r2SCAN predicts that La5Ge4 (Pnma) has an elastic constant (C44) of 33.1 GPa, an elastic constant (C55) of 25.5 GPa and an elastic constant (C66) of 12.1 GPa.